Simulation summary

LDA predicts that C$_{16}$H$_{4}$F$_{6}$P$_{2}$O$_{2}$ (P$\bar{1}$) (remark: doubtful: it includes the strain energy of another functional's geometry) has an energy of formation of -0.4 eV/atom.
LDA predicts that TlSe-type In$_{0.5}$Ga$_{0.5}$Te (I4/mcm) (remark: doubtful: it includes the strain energy of another functional's geometry) has an energy of formation of -0.2 eV/atom.
HSE06+D3(BJ) predicts that C26H10N4Se4 (P-1) (remark: doubtful: it includes the strain energy of another functional's geometry) has an energy of formation of 0.2 eV/atom.
HSE06 predicts that Co$_{3}$Au$_{3}$Sn$_{2}$ (P$\bar{4}$m2) (remark: doubtful: it includes the strain energy of another functional's geometry) has an energy of formation of 0.0 eV/atom.
LAK predicts that Pd5Ge (Cmme) (remark: doubtful: it includes the strain energy of another functional's geometry) has an energy of formation of -0.2 eV/atom.
PBEsol predicts that In2Ga2N3As (R3m) has an energy of formation of -0.1 eV/atom.
MACE-MPA-0 (machine-learned potential) gives Li$_{5}$BiO$_{5}$ (C2/m) an energy of formation of -1.8 eV/atom.
PET-OMat-S (machine-learned potential) gives ordered GdCuAl$_{0.5}$Ga$_{2.5}$ (Amm2) an energy of formation of -0.5 eV/atom.